Computed values

Formula  Space group  Case  Functional  Remark  Result
Cl at the asymmetric 82° grain boundary (-1 3 -2)/(-1 0 1) in C54 TiSi2  -  lowest arrangement found, 4.97 solute atoms per nm², with a the shortest axis and c the longest  r2SCAN + Landauer transport  this method missed its lab check on pure metals' clean boundaries; the solute changed the boundary's structure; a lower structure may exist  additional specific resistance due to the solute 0.93 fΩ m²; AR 2.93 fΩ m²; electron reflection coefficient R (mean), (-1 3 -2) side incidence 64.7 %; electron reflection coefficient R (mean), (-1 0 1) side incidence 65.6 %; specific Landauer conductance (per unit area) 0.2220 ×10¹⁵ S/m²
Ru  Fm-3m  [111] tensile deformation with full transverse and shear relaxation  r2SCAN  -  minimum phonon frequency over q-points commensurate with a small supercell at a tensile strain of 2.5% (excluding acoustic modes at Γ, imaginary given as negative) 1.56 THz
a-HfO2 with OH coverage of 6.7 nm⁻²  -  Mo atom (bonded to 2 O and 2 Cl, and to 2 O of the surface) of intact adsorbed MoO2Cl2, areal coverage of 0.84 per square nanometer  r2SCAN+rVV10  one small patch, and a learned potential made the glass  length of the shortest molybdenum–oxygen bond 1.69 angstrom; longest Mo–O bond 1.75 angstrom; length of the shortest molybdenum–chlorine bond 2.30 angstrom; longest Mo–Cl bond 2.46 angstrom; closest Mo–O contact distance to the surface 2.07 angstrom; maximum Mo–O bond distance to the substrate 2.27 angstrom
gas-phase dissociation TeMe(NHMe) → TeMe + NHMe  -  -  ωB97M-V//ωB97X-D3(BJ)  not checked against measurements  bond dissociation energy at 0 K 1.90 eV
Pt substituting for one Al atom at a depth of 4.1 Å in Al/Co-terminated CoAl(110)  -  -  rev-vdW-DF2  this method missed its lab check on pure metals; run without spin, though it may be magnetic  substitution energy E_sub (Pt on the Al site, elemental solid reference states) 1.82 eV
the reaction CH2CHCCHCHCHC* + O* → CHCHCCHCHCHC* + OH* on Rh(111)  -  -  RPBE//rev-vdW-DF2  not checked against measurements  ΔEr (each adsorbed species calculated separately) 0.28 eV
[Sb(C2H6O7P2)(OH)(H2O)2] in water  -  square pyramidal, singlet, ligand bound by 2 phosphoryl O, protonated at alcohol O and phosphoryl O ×2; ligand, in any protonation state: 1-hydroxyethane-1,1-diphosphonate  B3LYP-D4/C-PCM with 12 explicit outer waters  -  average Sb–O(phosphoryl) bond length 2.086 angstrom; mean bond length ⟨Sb–OH⟩ 2.066 angstrom; mean Sb–O(water) bond distance 2.572 angstrom; hydrogen-bond number NHB (donor: solute, acceptor: outer waters) 5; H-bond count with outer waters (solute as acceptor) 7
single gas-phase pair of neutral Hf and Au atoms  -  zero of energy at infinitely separated atoms, lowest electronic state obtained  scalar-relativistic LDA  not checked against measurements; lacks spin-orbit coupling, which matters here  interatomic potential energy U(r) at r = 1.8 Å 3.435 eV; interatomic potential energy U(r) at r = 2 Å -1.509 eV; interatomic potential energy U(r) at r = 2.2 Å -3.412 eV
originally bare NiO(100) in which 2.9 O per nm² were replaced by 2 Cl apiece  -  cell area 1.38 nm²  r2SCAN+rVV10  a rebuilt layer, which a real surface needn't reach  mean net atomic charge (Bader) before modification, surface Ni that gains 1 added Cl neighbours 1.24 e; post-modification mean Bader charge of surface Ni bound to 1 added Cl 1.22 e; average initial length of the Ni–O back bonds left unbroken by the modification, for surface Ni atoms that bond to 1 added Cl 2.069 angstrom; mean bond distance from surface Ni carrying 1 added Cl to its back-bonded O neighbors, intact bonds, after modification 2.058 angstrom
thermal ALD of NiAl on Al/Ni-terminated NiAl(110) from Ni(EtCp)2, then Al(N(CH3)2)3, then H2  -  doses: 10 Pa for 2 s then 100 Pa for 10 s then 100 Pa for 10 s, with 5 s purges  a mean-field microkinetic model on r2SCAN+rVV10//rev-vdW-DF2 (worse than guessing on published processes)  this model missed its lab check; growth from the precursor alone may be false; the model has no sink for the precursor's carbon, so any that stays limits growth; no growth of NiAl, with solid AlN favoured; that may be false, as this functional puts deposition too far uphill; not yet steady  net per-cycle Al growth at 200 °C 0.29 atoms/nm²; net per-cycle Ni growth at 200 °C 0.0073 atoms/nm²
ferroelectric LiNbO3  -  Si_i  r2SCAN  -  shortest Si–O bond length, q = +2 1.64 angstrom
non-crystalline InGaZnO4 formed by cooling at 270 kelvin per picosecond  -  O atom (bonded to 1 Ga and 2 Zn; to 1 In, 1 Ga and 1 Zn without the defect; 1.55 Å from the defect) at interstitial H (charge -1; as a hydroxyl; nearest metals Ga at 2.5 Å, Zn at 2.6 Å, Zn at 2.7 Å, In at 2.7 Å and Zn at 2.8 Å)  r2SCAN  such values missed their lab check; a learned potential made the glass; it may ionize in a larger cell; metals trap two of the electrons, and in HSE06 such forms are almost never as stable as charge +1; includes a lasting rearrangement of the glass  oxygen-17 quadrupolar coupling C_Q -4.35 MHz; asymmetry parameter of the nuclear quadrupole interaction 0.74
Si  Fd-3m  sheared along [001] on (110), cell otherwise free to relax  r2SCAN  -  shear stress (true) at 21% applied shear strain 16.2 GPa; shear stress (true) at 24.5% applied shear strain 18.2 GPa; shear stress (true) at 28% applied shear strain 19.1 GPa; shear stress (true) at 31.5% applied shear strain 19.2 GPa; shear stress (true) at 33.2% applied shear strain 19.0 GPa; shear stress (true) at 35% applied shear strain 5.25 GPa
Pb  Fm-3m  r2SCAN structure  HSE06 + Boltzmann transport with a constant mean free path  the same calculation in r2SCAN missed its lab check; the mean Hall coefficient's sign depends on the scattering that is assumed  ordinary Hall coefficient for ωcτ ≪ 1 at 295 K (RH < 0 for electrons) -0.299 ×10⁻¹⁰ m³/C
gaseous PCl2(OtBu)⁺  -  doublet, cation of: (tert-butoxy)dichlorophosphine  ωB97X-D3(BJ)  -  energy of zero-point vibrations 3.568 eV
substitutional fluorine impurity (F_O) in an amorphous oxide of In and Zn in the atomic ratio 1:2  -  -  DD-PBE0  a learned potential made the glass; not checked against measurements; the sites that gave a value needn't be typical  std. dev. of ΔEr among sites (O vacancy filling, reactant ½F2, charge state 0 to +1, Fermi level at the CB minimum) 0.42 eV